First-principles data

When an ordered monolayer of the alcohol C10H5F17O (R-OH → RO* + H*, R = 1H,1H,2H,2H-perfluorodecyl, H* on a surface anion) on bare rutile SnO2(110) is calculated with BEEF-vdW on rev-vdW-DF2 geometries (remark: this kind of calculation missed its lab check; sensitive to the slab's thickness), the surface density that minimises the energy per adsorbed molecule (1.86, 2.33 and 3.11 compared) is 1.86 molecules/nm². We ran HSE06 on the titanium-vacancy pair (Ti_Hf–V_O) in ferroelectric orthorhombic hafnium oxide (charge -1, spin 1/2, on the O site with 4 Hf at a mean 2.18 Å, about C1 symmetry, nucleus: Hf with 6 O at 2.05 to 2.22 Å, 3.35 Å from the atom with the most spin, mean of 2 alike) (remark: hardly checked against measurements for such a metal; the electron may be partly the host's own; the isotropic part lacks core polarization) and found that its isotropic hyperfine coupling constant of ¹⁷⁷Hf is -21.5 MHz and its ¹⁷⁷Hf anisotropic hyperfine parameter b (A∥ = a + 2b) is -0.92 MHz. When intact adsorbed AlEt3 on bare monoclinic-phase ZrO2 (-111) substrate (adsorbed at an areal density of 0.75/nm²) is calculated with r2SCAN on r2SCAN+rVV10 geometries, the E_vac(with adsorbate) − E_vac(without adsorbate) is 0.02 eV. We ran r2SCAN+rVV10 on the Ni(111)/wz-ZnO(0001)/Ni(111) heterostructure under short-circuit conditions (8 cation planes thick, fcc Ni strained to fit the film, abrupt single-domain model, at the interface that the polarization points toward) (remark: not checked against measurements) and found that its interplanar distance from the film's interfacial cation layer to the nearest electrode plane is 2.26 Å, its rumpling of the electrode's first atomic plane is 0.12 Å, its net Bader charge on the half of the electrode adjacent to the interface is -1.39 e/nm², its mean magnetic moment in the electrode's first plane is 0.73 μB, its avg. Bader charge, outermost film O is -1.24 e and its maximum O–cation rumpling at the film's termination (positive for O outward) is -0.70 Å. When the gas-phase ligand-exchange reaction Co(acac)2 + SiH2I2 → Co(acac)I + SiH2IOC(CH3)(CHC(CH3)(O)) (acac: acetylacetonate) is calculated with r2SCAN-D4//ωB97X-D3(BJ) (remark: not checked against measurements), the enthalpy change of the reaction at 298 K is 19.0 kJ/mol. We ran r2SCAN on an O atom (bonded to 1 In and 2 Ga at 1.84 to 2.27 Å) in In-Ga-Zn oxide (amorphous, 1:2:1 metal atomic ratio) (pristine, quenched model 5) (remark: such values missed their lab check; a learned potential made the glass) and found that its ¹⁷O quadrupole coupling constant (C_Q) is -3.76 MHz and its asymmetry parameter of the nuclear quadrupole interaction is 0.82. We ran HSE06 ΔSCF on r2SCAN+rVV10 geometries on an F atom (bonded to P of the surface) of reacted ClF3 (split into Cl (on In and P), 2 × F (on In) and F (on P)) on pristine InP(110) (adsorbed at an areal density of 0.68/nm²) (remark: not checked against measurements; other products may be lower) and found that its F 1s BE shift from the 3-atom average of F bonded to Cl in gas-phase ClF3 is -1.98 eV. We ran LC-ωPBE-D3(BJ)/SMD//B3LYP-D4 on the silicon nitride wet-etch step in which water, aided by H3PO4, cleaves the Si-N bond of the model cluster SiF3-NHSi(NH2)3 in aqueous solution (3 additional explicit H₂O, etchant at 1 mol L⁻¹, associative reaction path) (remark: this method missed its lab check) and found that its Int3 adduct free energy vs. free reactants (25 °C) is -36.4 kJ/mol, its ΔG(TS4) vs. separated reactants (Si–N cleavage, 25 °C) is -28.2 kJ/mol and its free energy of the product complex with respect to the isolated reactants at 25 °C is -63.0 kJ/mol. When CdTe (F-43m) with Sb on 6.25% of the Te sites (9.0×10²⁰ cm⁻³) (periodic array of neutral dopants, at the undoped r2SCAN+rVV10 lattice, no spin-orbit coupling) is calculated with LAK on r2SCAN geometries (remark: not checked against measurements), the impurity scattering potential for holes (rms matrix element times cell volume) at q = 0.68 Å⁻¹ and 0.19 eV from the valence band edge is 180 eV Å³. When an In atom (bonded to 5 O; to 6 O without the defect; 2.48 Å from the defect) at an O vacancy (charge +2; the missing O was bonded to 3 In; nearest metals In at 2.4 Å, In at 2.5 Å, Zn at 2.8 Å, In at 3.2 Å and In at 3.4 Å) in amorphous InZnO_x (In/Zn = 2/1) is calculated with HSE06 on r2SCAN geometries (remark: such values missed their lab check, which had only other elements; a learned potential made the glass), the ¹¹⁵In quadrupolar coupling constant C_Q is -190 MHz. When a cobalt dopant on a lanthanum site (Co_La) in A-lanthanum oxide (overall spin moment 5 μB when the defect charge is +1, 4 μB when it is 0) is calculated with DD-r2SCAN (remark: the host also self-traps holes; such barriers missed their lab check, and real ones can be far lower), the classical hole capture barrier at charge 0 from the configuration coordinate diagram is 0.02 eV and the Marcus barrier for valence-band hole capture by the 0 charge state is 0.01 eV. When a Zn atom (bonded to 5 O; 2.27 Å from the defect) at interstitial H (charge -1; as a hydroxyl; nearest metals Zn at 2.3 Å, Zn at 2.3 Å, Zn at 2.4 Å, Zn at 2.4 Å and Zn at 2.5 Å) in amorphous GaZnO_x (Ga/Zn = 1/5) is calculated with r2SCAN (remark: such values missed their lab check; a learned potential made the glass; it may ionize in a larger cell; metals trap two of the electrons, and in HSE06 such forms are almost never as stable as charge +1; includes a lasting rearrangement of the glass), the ⁶⁷Zn quadrupolar coupling constant C_Q is 16.6 MHz and the asymmetry parameter of the nuclear quadrupole interaction is 0.20. We ran PBEsol on HSE06 geometries on a silver dopant on a gallium site (Ag_Ga) in alpha-gallium nitride (charge +1, spin 3/2, about C3v symmetry, nucleus: Ag with 4 N at 2.14 Å, part of the defect and with the most spin) and found that its spin-up minus spin-down electron count in the atom's Voronoi cell is 0.554 electrons. We ran HSE06 on Sc on Hf's site next to W on Hf's site in HfZrO4 [Pc] (polar orthorhombic phase, Hf and Zr in alternate (001) planes, charge 0, spin 1/2, about C1 symmetry, nucleus: Zr with 7 O at 2.03 to 2.27 Å, 3.41 Å from the atom with the most spin) (remark: hardly checked against measurements for such a metal; the isotropic part is numerically unsure by about 3 MHz; the isotropic part lacks core polarization) and found that its ⁹¹Zr principal hyperfine coupling constant of smallest magnitude is -6.56 MHz, its ⁹¹Zr principal hyperfine coupling constant of intermediate magnitude is -7.28 MHz and its zirconium-91 principal hyperfine coupling (largest in magnitude) is -9.12 MHz. When Si on Hf's site near the interface of monoclinic HfO2(001) on amorphous SiO2 (in monoclinic HfO2, 3.9 Å from interface 1, at a 7-O coordinated site) is calculated with HSE06 (remark: one site in one model; a metastable level; this method missed its lab check), the 0/-1 transition energy with respect to the valence-band top of monoclinic HfO2 is 4.99 eV, the EC(m-HfO2) − E(0/-1) is 0.70 eV, the (0/-1) charge transition level above the VBM of amorphous SiO2 is 5.54 eV, the EC − Et (0/-1, a-SiO2) is 1.93 eV, the -1/-2 transition energy with respect to the valence-band top of monoclinic HfO2 is 4.86 eV and the EC(m-HfO2) − E(-1/-2) is 0.82 eV. We ran r2SCAN molecular dynamics on one impact of a neutral 50 eV Ar atom on Cl-terminated Si(100)-(2×1) (one Cl per dimer atom) (incident at 55° from the normal, on a line that passes 0.91 Å from Cl 1.9 Å above the top and 1.65 Å from Si 1.2 Å below the top, slab at 0 K, depths below the host's highest atom, negative above it) (remark: one trajectory, not a mean) and found that its instantaneous projectile kinetic energy (t = 25.9 fs) is 49.17 eV, its instantaneous projectile kinetic energy (t = 30.2 fs) is 44.65 eV, its instantaneous projectile kinetic energy (t = 37 fs) is 26.03 eV, its instantaneous projectile kinetic energy (t = 70.9 fs) is 19.13 eV, its instantaneous projectile kinetic energy (t = 131.6 fs) is 13.27 eV and its instantaneous projectile kinetic energy (t = 210.2 fs) is 6.17 eV. When an O atom (bonded to 3 Ga; 2.83 Å from the defect) at an O vacancy with one H 4.0 Å away (charge -1; as H on metal; the missing O was bonded to 1 Ga and 2 Zn; the metals nearest to the vacant site are Zn at 1.4 Å, Zn at 1.7 Å, Ga at 2.1 Å, Ga at 3.1 Å and Zn at 3.2 Å) in amorphous GaZnO_x (Ga/Zn = 1/2) is calculated with r2SCAN (remark: such values missed their lab check; a learned potential made the glass; metals trap two of the electrons, and in HSE06 such forms are almost never as stable as charge +1), the ¹⁷O quadrupole coupling constant (C_Q) is 5.66 MHz and the asymmetry parameter of the nuclear quadrupole interaction is 0.48. We ran r2SCAN molecular dynamics on one impact of a neutral 50 eV Ar atom on clean β-Si3N4 (0001) surface after reconstruction (incident at 75° from the normal, on a line that passes 0.98 Å from N at the top and 1.38 Å from Si 0.6 Å below the top, slab at 0 K, depths below the host's highest atom, negative above it) (remark: one trajectory, not a mean) and found that its kinetic energy (KE) of the substrate atoms at a simulation time of 169.7 fs is 3.96 eV. When a Zn atom (bonded to 4 O; 2.50 Å from the defect) at an O vacancy holding two H (charge 0; as two H on metals; the missing O was bonded to 2 Ga and 1 Zn; nearest metals Ga at 1.8 Å, Zn at 2.0 Å, Zn at 3.0 Å, Zn at 3.1 Å and Ga at 3.2 Å) in amorphous GaZnO_x (Ga/Zn = 1/1) is calculated with HSE06 on r2SCAN geometries (remark: such values missed their lab check; a learned potential made the glass; includes a lasting rearrangement of the glass), the ⁶⁷Zn quadrupolar coupling constant C_Q is 17.0 MHz. We ran HSE06 on r2SCAN+rVV10 geometries on AlN in the flat-layer P6_3/mmc-type hexagonal structure (planarity imposed), with Li on 12.5% and Si on 25% of cation sites (0 GPa, Al30Si12Li6N48 quasirandom supercell, single configuration) (remark: not checked against measurements) and found that its relative energy (wurtzite phase = 0) is 219.6 meV per formula unit. When gaseous CF3OCHF2 (name: difluoromethyl trifluoromethyl ether) is calculated with G0W0@ωB97X-D3(BJ)//ωB97X-D3(BJ) (remark: not checked against measurements), the vertical ionization energy from occupied level 14 (counted from the HOMO, degenerate levels as one) is 39.0 eV and the vertical ionization energy from occupied level 16 (counted from the HOMO, degenerate levels as one) is 40.8 eV. We ran ωB97X-D3(BJ) on the transition state for formation of In(SiHCl2)F2 and HF from InF3 and SiH2Cl2 by homogeneous vapor-phase silylation (S = 0 pathway) and found that its forming H–F bond length is 1.13 Å and its Mayer bond order (MBO) of the H–F bond being formed is 0.49. We ran binary-encounter-Bethe (BEB) theory on G0W0 levels//ωB97X-D3(BJ) on gaseous GaBr3(CO) (name: tribromo(carbonyl)gallium) (remark: not checked against measurements) and found that its Maxwellian electron-impact ionization rate coefficient at Te = 2 eV is 5.1e-16 m³/s, its Maxwellian electron-impact ionization rate coefficient at Te = 3 eV is 4.3e-15 m³/s, its Maxwellian electron-impact ionization rate coefficient at Te = 5 eV is 2.8e-14 m³/s and its Maxwellian electron-impact ionization rate coefficient at Te = 10 eV is 1.4e-13 m³/s. We ran r2SCAN-D4/SMD//B3LYP-D4 with no outer waters on the aqueous conversion of [Zr(C6H5O7)(H2O)5]⁺ (square antiprismatic, singlet, ligand bound by 1 alcohol O and 2 carboxyl O, protonated at carboxyl O) to [Zr(C6H5O7)(H2O)4]⁺ (capped trigonal prismatic, singlet, ligand bound by 1 alcohol O and 2 carboxyl O, protonated at carboxyl O) (balanced by liquid water; ligand, in any protonation state: citrate) (remark: not checked against measurements) and found that its standard free energy change ΔG° at 25 °C is 8.5 kJ/mol. When an O atom (bonded to 4 In; 2.96 Å from the defect) at interstitial H (charge +1; as a hydroxyl; nearest metals Zn at 2.5 Å, In at 2.8 Å, In at 2.9 Å, In at 2.9 Å and In at 3.0 Å) in In-Ga-Zn oxide (amorphous, 10:1:1 metal atomic ratio) is calculated with r2SCAN (remark: such values missed their lab check; a learned potential made the glass), the ¹⁷O quadrupole coupling constant (C_Q) is -2.50 MHz and the asymmetry parameter of the nuclear quadrupole interaction is 0.75. We ran HSE06 on r2SCAN geometries on interstitially incorporated Mo in amorphous Ta3N5 (charge state q = +2, electron chemical potential at midgap, average over the cells' most stable sites) (remark: not checked against measurements; a learned potential made the glass) and found that its solution energy (atomic Mo reference) is -6.98 eV. When an ordered monolayer of the phosphonic acid C11H23O3P (R-PO(OH)2 → RPO3H* + ½ H2, R = undec-10-enyl) on clean Ta(110) single-crystal surface (5.21 × 10¹⁴ molecules/cm², 2 per cell) is calculated with BEEF-vdW on rev-vdW-DF2 geometries (remark: not checked against measurements), the SAM formation energy per molecule vs the unfunctionalized surface and gas-phase precursor (negative if exothermic) is -3.01 eV and the substrate workfunction (WF) before SAM deposition is 5.01 eV. When the reaction Ge-H* + Ta(NMe2)5 → Ge-NMe2* + TaH(NMe2)4 (ligand's swap with surface hydrogen) on Ge(100)-(2×1), with one H on each dimer atom (1.28 nm² cell) is calculated with r2SCAN+rVV10, the ZPE(adsorbed state before reaction) − ZPE(separated reactants) is 0.01 eV and the change in the reaction energy on including ZPE, for separated reactants going to separated products is 0.01 eV. When the protolytic elimination of HBr from SiH3Br + H2 to form SiH4 in the gas phase is calculated with ωB97X-D3(BJ), the distance between the Si and Br atoms of the reacting bond in the first reactant is 2.21 Å, the BO_Mayer(Si–Br) of the reacting bond in reactant 1 is 1.13, the Hirshfeld charge q_Si in reactant 1 is 0.31 e, the length of the reacting H–H bond in the second reactant is 0.76 Å and the Mayer bond order of the reactive hydrogen–hydrogen bond in reactant 2 is 1.00. We ran r2SCAN on cubic ceria(311) surface [Fm-3m] (fluorite-type structure, 16.4 Å slab relaxed in a 1×1 cell, cut between atomic planes 0.82 Å apart, O-terminated on both sides, O atom 2.44 Å below the outermost atom) (remark: the clean faces are a reconstruction, which may need heat to form) and found that its out-of-plane displacement Δz from the bulk site (positive outward) is -0.15 Å, its magnitude of the lateral shift from the unrelaxed bulk position is 0.10 Å, its QTAIM atomic charge is -1.16 e and its nearest O–Ce separation is 2.213 Å. We ran ωB97M-V/SMD//B3LYP-D4 with no outer waters on the aqueous [Hf(C5H7O2)2(H2O)4]²⁺ ion (square antiprismatic, singlet, ligand bound by 4 carbonyl O; ligand, in any protonation state: acetylacetonate) and found that its lowest Wiberg bond order from Hf to the ligand's carbonyl O is 0.52, its highest Wiberg bond order from Hf to the ligand's carbonyl O is 0.54, its smallest Hf–O(water) Wiberg bond index (WBI) is 0.33 and its largest Hf–O(water) Wiberg bond index is 0.36. When the carbon-vacancy pair (C_i–V_Ti) in orthorhombic titanium monosilicide [Pnma] is calculated with PBEsol + defect scattering theory (remark: not checked against measurements; only the initial slope, as a whole at.% may add far less; only metastable, as the same atoms are lower as a pair), the orientationally averaged specific residual resistivity (dilute limit) is 83.4 μΩ cm per at.%.